| Crystal | Symmetry | Theory | Result |
|---|---|---|---|
| AuRbCsCl | #160 | r²SCAN+rVV10 | 3p orbital population per Cl atom (occupied states) 5.8; chlorine 3p band centre (filled states only, valence band top at zero) -1.95 eV |
| Zn₂CdLiF₈ | #12 | HSE06 | magnitude of the largest Zn magnetic moment within atomic spheres 0.13 μB; magnitude of the largest F magnetic moment within atomic spheres 0.11 μB |
| Ga₃AgPt₄Ba₂ | #115 | r2SCAN | atomic volume 21.3 Å³ per atom |
| Sc3IrC4 | Immm | r2SCAN | absorption cross section per particle volume (C_abs/V) for a small sphere immersed in water, 400 to 700 nm 11 μm²/μm³; absorption cross section per particle volume (C_abs/V) for a small sphere immersed in water, 700 to 1350 nm 7.6 μm²/μm³ |